crystal; symmetry; system; method; remark; result
rhombohedral Ba4CaS5; No. 166; (10-110) facet, outermost layer Ba4CaS5, subsurface Ba4CaS5, from the bulk band edges; HSE06; -; conduction band minimum below the vacuum level 1.93 eV
Li5TaO5; C2/m; (001) surface, ending in half a plane of Li over Li and O, from the bulk band edges; r2SCAN; -; conduction band minimum below the vacuum level 0.16 eV
cubic AlRhY4; No. 216; (100) facet, outermost layer 2 Al, subsurface Y and, on the other side, outermost layer 2 Rh, subsurface 2 Y; r2SCAN; -; "averaged surface energy E_surf 1.27 J/m²; mean tensile surface stress τ (in-plane average) 0.6 N/m"
L11 PtAg; R-3m; (10-11) surface, ending in half a plane of Pt over Ag; r2SCAN; -; γ_surf 1.53 J/m²
brannerite-type CdO6V2; No. 12; native Cd interstitial; HSE06; -; "ε(2+/1+) − Ev 2.15 eV; Ec − ε(2+/1+) 1.53 eV; ε(1+/0) − Ev 2.56 eV; Ec − ε(1+/0) 1.12 eV; ε(0/1-) − Ev 3.19 eV; Ec − ε(0/1-) 0.50 eV"
cubic Cl2Hg3Se2; No. 199; native Cl interstitial; r2SCAN+rVV10 with HSE06 band edges; -; "ε(1+/1-) − Ev 2.10 eV; Ec − ε(1+/1-) 0.79 eV"
rhombohedral Bi2Se4Sr; No. 166; (0001) facet, outermost layer Se, subsurface Bi; r2SCAN+rVV10; -; γ_surf 0.15 J/m²
Al5O12Y3 garnet; -; N-on-O substitution, in the growth that favours it most; r2SCAN with HSE06 band edges; -; formation energy with the Fermi level at midgap 2.13 eV
orthorhombic LiN3Si2; No. 36; Mg-on-Li substitution; HSE06; -; "ε(1+/1-) − Ev 5.41 eV; Ec − ε(1+/1-) 1.09 eV"
double perovskite AlO6SbSr2; -; (311) facet, outermost layer a half layer of Sb, subsurface SrO3, from the bulk band edges; r2SCAN; -; VBM depth below vacuum 5.41 eV
half-Heusler TiRhSb; F-43m; (111) surface, ending in Ti over Rh, from the bulk band edges; r2SCAN; -; conduction band minimum below the vacuum level 2.94 eV
orthorhombic B3CoTi; No. 63; (110) facet, outermost layer Ti, subsurface Co; r2SCAN; -; γ_surf 3.79 J/m²
CuScS2; P3m1; Sc vacancy, in the growth that favours it most; r2SCAN with HSE06 band edges; further charges may be stable; "formation energy at the VBM for charge state +1 2.35 eV; formation energy at the VBM for charge state -1 3.23 eV; formation energy at the VBM for charge state -3 3.56 eV"
orthorhombic GeSi3Ti2; No. 20; Ge_Si–Si_Ge double antisite, charge: 0; r2SCAN; -; formation energy of a close antisite pair -0.03 eV
dolomite-type B2BaO6Ti; -; Nb-on-Ti substitution; HSE06; "further charges may be stable; The perfect crystal gains by a distortion that a defect or a carrier set off in another calculation, so it is probably unstable at 0 K, and these numbers are for the undistorted form"; "ε(1+/0) − Ev 3.47 eV; Ec − ε(1+/0) 0.77 eV"
AgCd2AlS4; I-42m; Cd on Ag's site; HSE06; -; "ε(1+/0) − Ev 2.43 eV; Ec − ε(1+/0) 0.04 eV"